DFT results

Formula, Space group, Functional, S-wave velocity of the polycrystalline material [km/s], Debye temperature from elastic wave velocities [K]
V2Co3Al, P4/mmm, HSE06, 3.602, 519.7
NbW, Cmmm, PBEsol, 2.526, 332.3
B7NP6, I-4m2, PBEsol, 6.828, 1017
Mg3HfZr5, Cm, PET-OMAD-S (machine-learned potential), 2.064, 244.2
Ga2AlBN4, P-42m, PBEsol+D3, 5.233, 811.7
Ba2BiSbO2Te3, Cm, MACE-MPA-0 (machine-learned potential), 1.733, 182.4
CaZn2Ga2N4, Cm, PBEsol, 3.094, 449.6
Zn2Ge2P3Bi, C2, PBEsol, 2.693, 317.8
ordered HgAs1.25P0.75, P1, PBEsol, 1.897, 214.7
HfSc2Cu3Al6, C2/m, PET-MAD-S 1.6 (machine-learned potential), 3.495, 457.7
VTaP2, Imm2, PBEsol, 3.751, 512.0
Rb2Ag2ThO4, C2/m, PBEsol, 1.703, 212.9